Computed values

* AgBaLuSe₃ in Cmcm: r²SCAN magnetic moment 0.00 μB/atom
* InN₃₂ReSr₂₃W₇ in Cm: r²SCANh magnetic moment 0.00 μB/atom
* Br₁₈Cs₆NaPb₅ in P1̄: r²SCAN+rVV10 magnetic moment 0.00 μB/atom
* Tl3TaTe4 in I-43m: r²SCAN+rVV10 magnetic moment 0.00 μB/atom
* B₁₂O₂₅Zn₈ in P4̄3m: r²SCAN+rVV10 magnetic moment 0.00 μB/atom
* Ba₂LaN₆W₂ in I4/mmm: r²SCAN magnetic moment 0.00 μB/atom
* AlBaCu₂ in R3̄m: r²SCAN magnetic moment 0.00 μB/atom
* C₄Hf₅N in Immm: r²SCAN magnetic moment 0.00 μB/atom
* MgSc4Al6O16 in Cm: r²SCAN magnetic moment 0.00 μB/atom
* V2O5 in P4/nmm: r²SCAN+U+rVV10 magnetic moment 0.00 μB/atom
* As₂ClFGe₂S₆ in P1̄: HSE06+D3 magnetic moment 0.00 μB/atom
* Zn2ScTi2TaO10 in Pmmn: r²SCAN magnetic moment 0.00 μB/atom
* Pr3SmPd2Sn2O14 in Pmm2: r²SCAN (remark: 4f moments left out) magnetic moment 0.00 μB/atom
* As₃Hf₃K₂P₄Pd₉ in P2₁/m: r²SCAN+rVV10 magnetic moment 0.00 μB/atom
* Au₂CuHf₂ in I4/mmm: r²SCAN magnetic moment 0.00 μB/atom
* MgO₆PbTe in P3̄1c: r²SCAN magnetic moment 0.00 μB/atom
* LaMoO4 in Cmc21: r²SCAN magnetic moment 0.00 μB/atom
* (N2)(N2O4) in P21/c: r²SCAN+rVV10 magnetic moment 0.00 μB/atom
* CNb₃Si₃W₂ in P4/mmm: r²SCAN+rVV10 magnetic moment 0.00 μB/atom
* MoSn₃Ti₅ in P6₃/mcm: r²SCAN magnetic moment 0.00 μB/atom
* SrLaPrCo2ThO8 in P4bm: HSE (remark: 4f moments left out) magnetic moment 0.00 μB/atom
* CdZn3O4 in I-42m: r²SCAN+rVV10 magnetic moment 0.00 μB/atom
* ReRh in Pnma: r²SCAN magnetic moment 0.00 μB/atom
* Hf4CdB6Bi in P3m1: GGA-PBEsol magnetic moment 0.00 μB/atom
* Mn2FeRh4Sb in I41/amd: r²SCAN magnetic moment 1.87 μB/atom
* CuMg₂ in Fddd: r²SCAN magnetic moment 0.00 μB/atom
* La₃Sb₅Sc in P6₃/mcm: r²SCAN+rVV10 magnetic moment 0.00 μB/atom
* Cs₃Sc₂Te₄ in P3̄m1: r²SCAN+rVV10 magnetic moment 0.00 μB/atom
* AgAuInGaO4 in P21/m: HSE magnetic moment 0.00 μB/atom
* Sb₃SiTi₅ in P6₃/mcm: r²SCAN magnetic moment 0.00 μB/atom
* Au₄Ge₃P₅ in Pc: r²SCAN magnetic moment 0.00 μB/atom
* Ba₃BrO₆Ti₂ in P4/nmm: r²SCAN+rVV10 magnetic moment 0.07 μB/atom